Simulation summary

Crystal & Symmetry & Functional & Result \\
\hline
orthorhombic Ca$_2$SnO$_4$ & Pbam & r2SCAN meta-GGA & ρ$_{calc}$ 4.79 g/cm^3; decomposition energy ΔE$_d$ (compound minus competing phases) -26 meV/atom; cohesive energy per atom 5.42 eV per atom \\
Li2TiMoSi4 & P4/mmm & r2SCAN meta-GGA & ρ$_{calc}$ 4.31 g/cm^3; decomposition energy ΔE$_d$ (compound minus competing phases) 188 meV/atom; cohesive energy per atom 4.31 eV per atom; DOS at the Fermi level 0.20 per eV per atom \\